Simulation summary

- SnSi5 [C2/m], +3% biaxial strain in the (100) plane: PET-MAD-S 1.6 (machine-learned potential) energy relative to the unstrained cell 19.19 meV/atom, mean in-plane stress, positive in tension 4.507 GPa